We ran r2SCAN on r2SCAN+rVV10 geometries on a C atom (in C4H13N2Si; bonded to 3 H and N; one of 4 alike) of the adsorbed product of the step Si-H* + SiH(NMe2)3 → Si-SiH(NMe2)2* + HNMe2 on Si(100)-(2×1):H with H–Si–Si–H dimers (adsorbed at a surface density of 0.85 × 10¹⁴ per cm²) (remark: the product may have lower forms) and found that its Q_Bader of C (ground state) is 0.35 e, its Bader charge of C with the core hole (hole charge included) is -0.76 e and its Bader electrons gained by the adsorbate upon core-hole creation (overestimates the charge transfer) is 0.27.
We ran r2SCAN+rVV10 with HSE06 band edges on Ru on As's site in As2Se3 [C2/m] (on the 4i site with 6 Se neighbours at a mean 2.68 Å, with the pure elements as reservoirs) (remark: not checked against measurements) and found that its formation energy ΔE_f with the Fermi level at the center of the bandgap is -0.38 eV and its equilibrium charge state for a mid-gap Fermi level is 0.00 e.
When SF₆ adsorbed on Si-CH₃-terminated a-SiO₂ (4.1 Si-CH₃ nm⁻²) (molecularly adsorbed at 0.69 per nm²) is calculated with r2SCAN+rVV10 (remark: not checked against measurements; one small patch, and a learned potential made the glass), the adsorption energy (negative if bound) is -0.39 eV.
We ran r2SCAN+rVV10 on the reaction [C6H5N3]* + Mo(CO)6 → [C6H5N3]Mo(CO)5* + CO at a full inhibitor layer of benzotriazole (bound by benzotriazole → C6H5N3*; 2.0 per nm²) on bare W(110) surface (1.48 nm² supercell) and found that its Bader charge on the reacting N atom in the transition state is -0.72 e, its Bader charge on the reacting Mo atom in the transition state is 1.45 e and its Bader charge on the reacting C atom in the transition state is 1.07 e.
We ran r2SCAN+rVV10 on the reaction WCl4* + H2 → WHCl3* + HCl on a-Si₃N₄ (4.3 NH₂/nm², 4.3 NH/nm²) after the reaction N-H* + WCl₅ → N-WCl₄* + HCl (1.16 nm² supercell) (remark: one patch of a glass that a learned potential made; the slab has a lower form) and found that its W–H separation at the saddle point for the bond that forms is 1.92 Å, its H-H distance at the transition state, for a bond that the reaction breaks is 0.87 Å, its d_TS(W–Cl) of the bond cleaved in the reaction is 3.26 Å, its lower bound on the imaginary frequency of the transition state is 263 cm⁻¹ and its zero-point energy difference between the transition state and the separated reactants is 0.12 eV.
We ran scalar-relativistic r2SCAN on an isolated neutral Fe–Xe atom pair (lowest-energy state found, μ > 0 for Xe(δ+) polarity) and found that its dipole moment with the atoms 1.3 Å apart is -0.95 D, its dipole moment with the atoms 1.4 Å apart is -1.16 D, its dipole moment with the atoms 1.5 Å apart is -1.17 D, its dipole moment with the atoms 1.6 Å apart is -1.05 D, its dipole moment with the atoms 1.8 Å apart is -0.50 D and its dipole moment with the atoms 2 Å apart is 3.91 D.
When a slab model of the orthorhombic Pca21 Hf₀.₅Zr₀.₅O₂ (101) surface (free-standing, 8 cation layers) (polar axis c, Hf and Zr in alternate planes, with 1 × (O replaced by N on the positive face and O replaced by F on the negative face) per 37 Å² cell) is calculated with r2SCAN on r2SCAN+rVV10 geometries (remark: not checked against measurements), the surface energy per unit area (mean of both faces, relative to the crystal and free HF and NH3 and H2O at 0 K) is 1.89 J/m2, the energy relative to the bulk monoclinic (P21/c) phase and free HF and NH3 and H2O at 0 K is 598.3 meV per cation, the bulk energy difference ΔE, parent phase minus monoclinic (P21/c) phase is 54.6 meV per cation, the energy change from the bare film (per pair of charges put on the faces, taking up HF and NH3 and giving off H2O, negative if favorable) is -0.264 eV and the vacuum-level shift on going from the negatively to the positively polarised face is -0.63 eV.
We ran r2SCAN with HSE06 band edges on carbon-site rhenium in 4H-silicon carbide [P6₃mc] (lattice site of multiplicity 2 and Wyckoff letter a, bonded to 4 Si, bond lengths averaging 1.89 Å) (remark: spin-orbit coupling matters here, and is left out; less sure for a partly filled d or f shell; an unsure finite-size correction; a charge may not be stable; the host's gap may be too narrow) and found that its (3+/2+) level relative to the valence band maximum is 0.67 eV and its (3+/2+) level's depth below the conduction band minimum is 2.47 eV.
When Ti migration by the vacancy mechanism in Ti5Si3 [P63/mcm] (self-diffusion, rich limits set by the pure elements or spontaneous vacancies, ignoring other compounds) is calculated with RPBE on r2SCAN geometries (remark: the same calculation in r2SCAN missed its lab check; diffusion in real samples may be far faster), the activation energy of diffusion with equilibrium vacancies, Ti-rich is 5.37 eV and the activation energy of diffusion with equilibrium vacancies, Si-rich is 4.17 eV.
When the ligand transfer F* + SiCl(CH3)3 → Cl* + SiF(CH3)3, which hands Cl to the added Al atom (originally bonded to 5 F) on α-AlF₃(01-12) with one extra AlF₃ formula unit (1.92 nm² surface cell) is calculated with r2SCAN+rVV10 (remark: this method missed its lab check on barriers; the barrier may be largely the molecule's release from another site), the reaction barrier with respect to the adsorbed reactant is 1.86 eV, the transition-state energy relative to the separated reactants is 0.71 eV, the energy barrier of the back reaction from the adsorbed products is 1.47 eV and the overall energy barrier, desorption included (largest energy rise from any state to any later state) is 1.86 eV.
We ran PBE0-D3(BJ)/SMD//B3LYP-D4 with no outer waters on the aqueous conversion of [PbCl(H2O)3]⁺ (distorted seesaw, singlet) to [PbCl(H2O)2]⁺ (trigonal pyramidal, singlet) (H₂O(l) used to balance the equation) (remark: not checked against measurements) and found that its standard Gibbs energy change at 25 °C is -2.1 kJ/mol.
We ran rev-vdW-DF2 on the reaction [CH3][N]1[Si]2[N]([CH3])[C]12[CH3]* → cyclo[C(CH3)(NCH3)N(CH3)Si]* on Ru(10-11) (remark: not checked against measurements; a bond is so stretched that an adsorbate may be little more than its pieces; a pose with a barely broken bond is lower) and found that its ΔE_r (each adsorbed species calculated separately) is -0.27 eV.
When a surface Hf atom (bonded to 6 O, and to O of the adsorbate; 3.0 Å below the adsorbate-free surface's top heavy atom) beside intact adsorbed MeOH on OH-terminated amorphous HfO₂ (6.7 OH nm⁻²) (adsorbed at a surface density of 0.84 × 10¹⁴ per cm²) is calculated with HSE06 ΔSCF on r2SCAN+rVV10 geometries (remark: its lab check passed, but had no case like this; one small patch, and a learned potential made the glass; less sure for a transition metal in a compound), the Hf 4f7/2 BE shift from the substrate signal is 0.43 eV.
We ran r2SCAN with half a core hole on an O atom (neighbours Ga at 1.85 Å (which has 5 O), In at 2.14 Å (6 O), In at 2.24 Å (6 O)) in amorphous InGaZnO4 (defect-free, quenched sample 2, 1 eV broadening, energy scale calibrated to ZnO's measured peak) (remark: not checked against measurements; a learned potential made the glass) and found that its maximum cross-section σ_max of the 1st of 6 O K-edge absorption peaks is 0.94 Mb, its peak absorption cross section at the oxygen K edge (2nd peak out of 6) is 0.83 Mb, its O K-edge NEXAFS cross section at the 3rd of 6 maxima is 0.69 Mb, its oxygen K-edge X-ray absorption cross section at peak 4 of 6 is 0.80 Mb, its oxygen K-edge X-ray absorption cross section at peak 5 of 6 is 0.81 Mb and its oxygen K-edge X-ray absorption cross section at peak 6 of 6 is 0.39 Mb.
When phosphorus at the Σ9 (221)[1-10] symmetric tilt grain boundary in fcc iridium (0.89 nm² per solute atom) is calculated with DFT-PBEsol (remark: the same calculation in r2SCAN missed its lab check), the E_seg at the most favorable segregation site, relative to a substitutional site in bulk Ir (negative if bound) is -2.01 eV.
When the reaction MoCp(CO)2(NO)* + O* → MoCp(CO)(NO)* + CO2* on Mo(321) is calculated with rev-vdW-DF2 (remark: this method missed its lab check; only an estimate, as no saddle converged; further bonds break past the saddle), the E_act vs. separately adsorbed reactants is 2.52 eV.
We ran RPBE//r2SCAN+rVV10 on the reaction SiH3CH3(g) → SiH2CH3* + H* (dissociative adsorption; SiH2CH3 goes to the Sb atom and H to the Si atom) at the two atoms of one dimer (bare Si and bare Sb) on clean Si(001)-(2×1) surface (2.36 nm² surface cell) (remark: not checked against measurements) and found that its adsorption energy prior to reaction, negative for binding is 0.12 eV and its reaction energy relative to the separated reactants is -0.36 eV.
We ran r2SCAN+rVV10 on Y in place of Hf at the 180° domain wall on (010) in polar orthorhombic (Pca21) Hf0.5Zr0.5O2 (with the tetragonal pattern kept and the polar layers in register, cations ordered in planes that alternate along c, charge -1, defect at (0, 0, 0) of the non-polar parent's cell, one defect per 53 Å² of wall) (remark: not checked against measurements; the wall is held partway through a step, so it depends on the defects' spacing; uncorrected for its images' field, which can attract the wall) and found that its energy of attraction between the defect and the domain wall (negative if they repel) is 0.111 eV.
When a 4-layer stack of BN in Ab Bc Ab Bc stacking (stacking sequence read from the bottom up, capital letters denote anions) is calculated with HSE06-D3(BJ) on r2SCAN+rVV10 geometries (remark: not checked against measurements), the potential step (top vacuum minus bottom vacuum) is 109.6 mV and the P_2D (out of plane, positive upward) is 0.970 pC/m.
We ran B2GP-PLYP-D3(BJ)//ωB97X-D3(BJ) on the gas-phase ion-pair formation e⁻ + Ir(allyl)(CO) → Ir(allyl)⁻ + CO⁺ + e⁻ (remark: not checked against measurements) and found that its minimum energy thermochemically required for the reaction at 0 K is 16.00 eV.
When platinum dialuminide [Fm-3m] (at stoichiometry) is calculated with r2SCAN + transition-state theory with r2SCAN vibrations (remark: this method missed its lab check on diffusion in compounds; a lower path may exist), the activation energy for net-transport (not tracer) diffusion of Al at 300 °C is 1.92 eV, the log₁₀(D / cm² s⁻¹) for net Al transport at 100 °C (non-tracer) is -27.3, the log₁₀(D / cm² s⁻¹) for net Al transport at 300 °C (non-tracer) is -18.3, the log₁₀(D / cm² s⁻¹) for net Al transport at 400 °C (non-tracer) is -15.8, the frequency factor D_0 for net Al transport (not the tracer value) is 0.04 cm²/s and the diffusion activation volume of Al, net mass transport rather than tracer is -0.50 atomic volumes.
We ran r2SCAN+rVV10 on Mg and Sn co-doped wurtzite GaN (4.17% and 4.17% of cation sites, respectively) (fully relaxed, single Ga₄₄Mg₂Sn₂N₄₈ SQS) and found that its mass density ρ is 6.056 g/cm³, its effective polar phonon frequency perpendicular to c is 550 cm⁻¹ and its ω_eff,∥ of the polar phonons (∥ c) is 525 cm⁻¹.
We ran transition-state theory on r2SCAN-D4//PBE0-D3(BJ) on the gas-phase reaction Sb(SiMe3)3 + H2O → Sb(SiMe3)2(OH) + SiHMe3 (remark: not checked against measurements; the barrier from the reactants' complex may be much higher) and found that its log10 k_eff (s⁻¹) per molecule at 100 Pa co-reactant pressure and 200 °C is -19.5, its log10 k_eff (s⁻¹) per molecule at 100 Pa co-reactant pressure and 300 °C is -15.5 and its log10 k_eff (s⁻¹) per molecule at 100 Pa co-reactant pressure and 400 °C is -12.8.
We ran scalar-relativistic r2SCAN on an isolated pair of neutral Na and S atoms (lowest electronic state found, head-on collision, by centre-of-mass energy) (remark: not checked against measurements) and found that its closest-approach distance at 1 eV is 1.735 Å, its closest-approach distance at 3 eV is 1.620 Å, its closest-approach distance at 10 eV is 1.383 Å, its closest-approach distance at 30 eV is 1.084 Å, its closest-approach distance at 100 eV is 0.798 Å and its closest-approach distance at 300 eV is 0.590 Å.